At the r2SCAN level, a two-dimensional structure of WS2 shows a valence band maximum below the vacuum level of 5.94 eV.
At the optB86b-vdW level, a two-dimensional structure of WSTe (two layers, turned 180°, S over W) (remark: doubtful) shows a valence band maximum below the vacuum level of 3.30 eV.
According to LDA, a two-dimensional structure of Bi2S3 (two layers, parallel, S over Bi) has a valence band maximum below the vacuum level of 6.39 eV.
At the HSE06@PBE level, a two-dimensional structure of MoSe2 (two layers, parallel, Se over Se) shows a valence band maximum below the vacuum level of 5.44 eV.
According to revPBE+D3, a two-dimensional structure of SnS2 (two layers, turned 180°, S over Sn) has a valence band maximum below the vacuum level of 6.66 eV.
At the optB88-vdW level, a two-dimensional structure of ordered GaSe0.5S0.5 (two layers, turned 180°, Se over Ga) (remark: doubtful) shows a valence band maximum below the vacuum level of 6.20 eV.
According to HSE06, a two-dimensional structure of WSeTe (remark: doubtful) has a valence band maximum below the vacuum level of 4.93 eV.
According to r2SCAN+rVV10, a two-dimensional structure of BP (two layers, parallel, B over a hollow) (remark: doubtful) has a valence band maximum below the vacuum level of 5.22 eV.
According to PBE+D4, a two-dimensional structure of InSe has a valence band maximum below the vacuum level of 5.99 eV.
According to r2SCAN+D3(BJ), a two-dimensional structure of ordered In0.5Ga0.5S0.5Se0.5 (two layers, turned 180°, Se over S) (remark: doubtful) has a valence band maximum below the vacuum level of 6.05 eV.
At the vdW-DF-cx level, a two-dimensional structure of LuTlPI (two layers, parallel, Tl over Lu) (remark: doubtful) shows a valence band maximum below the vacuum level of 5.32 eV.
According to PBE+D3(BJ), a two-dimensional structure of ordered In0.5Ga0.5Se (two layers, parallel, Se over In) (remark: doubtful) has a valence band maximum below the vacuum level of 5.74 eV.